First-principles data

GaF3(10-14) (R-3c)/AlAs(110) (F-43m) stack by r²SCAN+rVV10 with HSE06 band edges → barrier height for holes going from the film to the substrate -5.97 eV, barrier height for electrons going from the substrate to the film -0.187 eV
CdF2(111) (Fm-3m)/Ta2O5(111) (C2/c) stack by r²SCAN+rVV10 with HSE06 band edges → barrier height for holes going from the film to the substrate -1.63 eV, barrier height for electrons going from the substrate to the film -1.09 eV
Pna21 ZnCl2(010) on I-42d CuGaS2(110) by r²SCAN+rVV10 with HSE06 band edges → barrier height for holes going from the film to the substrate -2.67 eV, barrier height for electrons going from the substrate to the film 0.712 eV
KBr(100) (Fm-3m)/Si(111) (Fd-3m) stack by r²SCAN+rVV10 with HSE06 band edges → barrier height for holes going from the film to the substrate -3.02 eV, barrier height for electrons going from the substrate to the film 1.38 eV
ZnF2(110) (P4_2/mnm)/SnO2(110) (P4_2/mnm) stack by r²SCAN+rVV10 with HSE06 band edges → barrier height for holes going from the film to the substrate -1.08 eV, barrier height for electrons going from the substrate to the film 2.22 eV
LaOF(101) (P4/nmm)/YSF(0001) (P6_3/mmc) stack by r²SCAN+rVV10 with HSE06 band edges → barrier height for holes going from the film to the substrate -0.897 eV, barrier height for electrons going from the substrate to the film 1.96 eV
P63mc BeO(0001)A on R3m MoS2(0001) by r²SCAN+rVV10 with HSE06 band edges → barrier height for holes going from the film to the substrate -1.87 eV, barrier height for electrons going from the substrate to the film 6.32 eV
PbSe(100) (Fm-3m)/BeS(100) (F-43m) stack by r²SCAN+rVV10 with HSE06 band edges → barrier height for holes going from the film to the substrate 1.57 eV, barrier height for electrons going from the substrate to the film -2.20 eV
La2Zr2O7(110) (Fd-3m)/PbTi3O7(100) (P2_1/m) stack by r²SCAN+rVV10 with HSE06 band edges → barrier height for holes going from the film to the substrate -1.19 eV, barrier height for electrons going from the substrate to the film 1.07 eV
P42/mnm SnO2(100) on P21 Te2O5(001) by r²SCAN+rVV10 with HSE06 band edges → barrier height for holes going from the film to the substrate -0.0814 eV, barrier height for electrons going from the substrate to the film -0.563 eV
GeS2(001) (P2_1/c)/SnO2(110) (P4_2/mnm) stack by r²SCAN+rVV10 with HSE06 band edges → barrier height for holes going from the film to the substrate 1.57 eV, barrier height for electrons going from the substrate to the film 2.17 eV
Ar(110) (Fm-3m)/BaSb2O6(10-12) (P-31m) stack, coincidence cell 2 by r²SCAN+rVV10 with HSE06 band edges → barrier height for holes going from the film to the substrate -2.36 eV, barrier height for electrons going from the substrate to the film 3.18 eV